We ran HSE06 on B27 titanium monosilicide (under biaxial strain of -0.8% in the (100) plane) and found that its computed energy gap is 0.00 eV. In the lab, unstrained TiSi (Pnma) shows a band gap of 0 eV (metallic, no gap).